DFT results

formula  space group  case  functional  S (900 K, doping 1e+18 cm⁻³) [uV/K]  S (900 K, doping 1e+19 cm⁻³) [uV/K]  S (900 K, doping 1e+20 cm⁻³) [uV/K]  S (900 K, doping 1e+21 cm⁻³) [uV/K]
Rb4Mg3H10  Cmce  holes  r2SCAN+SOC  773  574  376  182